[r²SCAN+rVV10 with HSE06 band edges] Fd-3m MgAl2O4(110)/P-4m2 InGaSb2(100) [zincblende (110)] interface: VBO (MgAl2O4 relative to InGaSb2) = -3.63 eV, CBO (MgAl2O4 relative to InGaSb2) = 3.53 eV
[r²SCAN+rVV10 with HSE06 band edges] P42/mnm Bi2MgO6(110)/Fm-3m CaF2(110) interface: VBO (Bi2MgO6 relative to CaF2) = 1.91 eV, CBO (Bi2MgO6 relative to CaF2) = -6.51 eV
[r²SCAN+rVV10 with HSE06 band edges] P63/mmc InSe(0001)/Fm-3m CaS(100) interface: VBO (InSe relative to CaS) = -0.147 eV, CBO (InSe relative to CaS) = -2.42 eV
[r²SCAN+rVV10 with HSE06 band edges] Pmn21 Ag3PS4(010)/C2/c MgGeO3(11-1) interface: VBO (Ag3PS4 relative to MgGeO3) = 0.671 eV, CBO (Ag3PS4 relative to MgGeO3) = -1.62 eV
[r²SCAN+rVV10 with HSE06 band edges] P212121 As2O5(101)/R-3c Al2O3(0001) interface: VBO (As2O5 relative to Al2O3) = -0.604 eV, CBO (As2O5 relative to Al2O3) = -5.01 eV
[r²SCAN+rVV10 with HSE06 band edges] R-3m RbTmS2(10-14) on P-3m1 ZrSe2(0001), fit 2 (remark: 4f levels left out): VBO (RbTmS2 relative to ZrSe2) = 0.0806 eV, CBO (RbTmS2 relative to ZrSe2) = 2.42 eV
[r²SCAN+rVV10 with HSE06 band edges] R-3m Sr2NBr(10-14)/P63/mmc SrAgP(10-12) interface, coincidence cell 2: VBO (Sr2NBr relative to SrAgP) = -1.34 eV, CBO (Sr2NBr relative to SrAgP) = 0.596 eV
[r²SCAN+rVV10 with HSE06 band edges] Ia-3 In2O3(100)/R-3m BaNiF6(10-10) interface: VBO (In2O3 relative to BaNiF6) = 2.51 eV, CBO (In2O3 relative to BaNiF6) = 1.13 eV
[r²SCAN+rVV10 with HSE06 band edges] Fm-3m ZrO2(111) on P-6m2 InSe(0001): VBO (ZrO2 relative to InSe) = -2.39 eV, CBO (ZrO2 relative to InSe) = 1.50 eV
[r²SCAN+rVV10 with HSE06 band edges] Fm-3m MgSe(100)/P4mm BaTiO3(100) interface, coincidence cell 3: VBO (MgSe relative to BaTiO3) = 2.32 eV, CBO (MgSe relative to BaTiO3) = 1.57 eV
[r²SCAN+rVV10 with HSE06 band edges] I4/mcm SrS2(100)/Pmc21 AlGaN2(110) [wurtzite (10-10)] interface: VBO (SrS2 relative to AlGaN2) = 1.70 eV, CBO (SrS2 relative to AlGaN2) = -0.311 eV
[r²SCAN+rVV10 with HSE06 band edges] I4/mmm SrO2(001)/P-3m1 Ge2Sb2Te5(0001) interface: VBO (SrO2 relative to Ge2Sb2Te5) = -1.51 eV, CBO (SrO2 relative to Ge2Sb2Te5) = 2.86 eV